Calculated properties

Zr3AlO (Cmcm); r2SCAN meta-GGA; mass per unit volume: 6.10 g cm⁻³; formation energy ΔE_cp relative to the most competing phases: 3 meV per atom; E_coh per atom: 6.12 eV atom⁻¹; total DOS at the Fermi energy: 0.48 per eV per atom
Sn3Li2O7 (Pnma, orthorhombic); r2SCAN+rVV10; mass per unit volume: 5.42 g cm⁻³; formation energy ΔE_cp relative to the most competing phases: 113 meV per atom; E_coh per atom: 4.72 eV atom⁻¹
VMg2B5 (R-3m, rhombohedral); r2SCAN meta-GGA; mass per unit volume: 3.32 g cm⁻³; formation energy ΔE_cp relative to the most competing phases: 25 meV per atom; E_coh per atom: 5.25 eV atom⁻¹; total DOS at the Fermi energy: 0.19 per eV per atom
Pt2PdBa (R-3m, rhombohedral); r2SCAN meta-GGA; mass per unit volume: 12.99 g cm⁻³; formation energy ΔE_cp relative to the most competing phases: -2 meV per atom; E_coh per atom: 5.06 eV atom⁻¹; total DOS at the Fermi energy: 0.64 per eV per atom
Zr2Ge2SbTe (P4/nmm, tetragonal); r2SCAN meta-GGA; mass per unit volume: 7.16 g cm⁻³; formation energy ΔE_cp relative to the most competing phases: -2 meV per atom; E_coh per atom: 4.77 eV atom⁻¹; total DOS at the Fermi energy: 0.22 per eV per atom
WSi2N4 (P6_3/mmc, hexagonal); r2SCAN+rVV10; mass per unit volume: 6.88 g cm⁻³; formation energy ΔE_cp relative to the most competing phases: -77 meV per atom; E_coh per atom: 6.49 eV atom⁻¹
uranyl metaborate (C2/c, monoclinic); r2SCAN+rVV10; mass per unit volume: 5.27 g cm⁻³; formation energy ΔE_cp relative to the most competing phases: -12 meV per atom; E_coh per atom: 6.85 eV atom⁻¹ [observed: density 5.1 g/cm³ (calculated from X-ray cell, X-ray diffraction)]
LaK2Sb3O10 (Pnn2, orthorhombic); r2SCAN meta-GGA; mass per unit volume: 5.50 g cm⁻³; formation energy ΔE_cp relative to the most competing phases: 67 meV per atom; E_coh per atom: 4.62 eV atom⁻¹
Sc8Rb9O16 (Pmm2, orthorhombic); r2SCAN+rVV10; mass per unit volume: 3.86 g cm⁻³; formation energy ΔE_cp relative to the most competing phases: 71 meV per atom; E_coh per atom: 5.48 eV atom⁻¹; total DOS at the Fermi energy: 0.14 per eV per atom
SrAs2O6 (P-31m, trigonal); r2SCAN meta-GGA; mass per unit volume: 4.93 g cm⁻³; formation energy ΔE_cp relative to the most competing phases: -93 meV per atom; E_coh per atom: 4.66 eV atom⁻¹
Y10O21 (P-1, triclinic); r2SCAN+rVV10; mass per unit volume: 5.21 g cm⁻³; formation energy ΔE_cp relative to the most competing phases: 26 meV per atom; E_coh per atom: 6.50 eV atom⁻¹
FePt2Zn (P4/mmm); r2SCAN meta-GGA; mass per unit volume: 15.12 g cm⁻³; formation energy ΔE_cp relative to the most competing phases: 2 meV per atom; E_coh per atom: 4.86 eV atom⁻¹; total DOS at the Fermi energy: 0.39 per eV per atom